Calculated properties

crystal, space group, theory, result
orthorhombic IrF4, Fdd2, DFT (r2SCAN), electron mass (along b) 8.2 m_e; electron mass (along a) 9.5 m_e; electron mass (along c) 11 m_e
SrCa2Si3O9, P-1, DFT (r2SCAN), electron mass (at 2° from [110]) 0.45 m_e; electron mass (at 20° from [1−10]) 0.48 m_e; electron mass (at 20° from the normal to the ab plane) 0.49 m_e
monoclinic K2Na2Eu4Nb2O13, C2/c, DFT (r2SCAN), electron mass (along c) 35 m_e
tetragonal BaCo2V2O8, I4_1/acd, r²SCAN+U, electron mass (in the ab plane) 7.4 m_e; electron mass (along c) 8.1 m_e
FrK5F6, C2/m, DFT (r2SCAN), electron mass (at 20° from the normal to the ab plane) 0.49 m_e; electron mass (across that direction) 0.50 m_e
monoclinic CsNaF3, C2/m, DFT (r2SCAN), electron mass (normal to the bc plane) 42 m_e
tetragonal RaGd2PtO5, P4/mbm, DFT (r2SCAN), electron mass (in the ab plane) 2.6 m_e; electron mass (along c) 1.5 m_e
trigonal FrRbSeO3, P-3m1, DFT (r2SCAN), electron mass (in the ab plane) 1.7 m_e; electron mass (along c) 3.1 m_e
Ca2LuNbO6, P21/c, DFT (r2SCAN), electron mass (along b) 1.1 m_e; electron mass (at 6° from the normal to the bc plane) 1.3 m_e; electron mass (at 6° from c) 1.4 m_e
orthorhombic UTeBr, Pmmn, r²SCAN+rVV10, electron mass (along a) 1.2 m_e; electron mass (along b) 1.3 m_e; electron mass (along c) 1.7 m_e
Li3GdSb2, P-3m1, DFT (r2SCAN), electron mass (in the ab plane) 0.31 m_e; electron mass (along c) 0.49 m_e
hilgardite-type Pb2B5O9I, -, DFT (r2SCAN), electron mass (along b) 0.88 m_e; electron mass (along a) 2.9 m_e; electron mass (along c) 12 m_e